First-principles data

compound  symmetry  case  theory  result
In2Cr3O12  C2  no spin  PBE  heat of formation -1.61 eV/atom
SrMgAsF  P4/nmm, No. 129  -  r2SCAN  volume per atom 20.8 Å3/atom
BaPdGe2As  I4mm  -  r2SCAN  ρ 7.02 g/cc; cohesive energy 4.01 eV/atom; Fermi-level density of states 0.21 per eV per atom
CsAuI2Br  I4/mmm, No. 139  -  r²SCAN+rVV10  total magnetic moment per atom 0.00 μ_B/atom
NaYFe2O6  P21  -  r²SCAN+U  largest site-resolved magnetic moment 3.68 μB; saturation magnetic polarisation J_s 0.00 T; energy of the lowest non-ferromagnetic order relative to the ferromagnetic state -9.8 meV per magnetic atom
glaucochroite (CaMnSiO4)  -  -  r2SCAN  total magnetic moment per atom 0.00 μ_B/atom
Ag2HgS2  C2/c  -  r²SCAN+rVV10  total magnetic moment per atom 0.00 μ_B/atom
Cs2Ni3In5  R-3m, No. 166  -  r2SCAN  heat of formation -0.23 eV/atom